First-principles data

Compound	Symmetry	System	Theory	Remark	Hole capture barrier Eb (classical, CCD, initial charge state q = +2) [eV]	Marcus activation energy for hole capture by the defect in charge state +2 [eV]
monoclinic ZrO2	P21/c	Tc on Zr's site, net spin 0 μB at charge +3 and 1 μB at charge +2	HISS	the host also self-traps holes; such barriers missed their lab check, and real ones can be far lower	0.01	0.02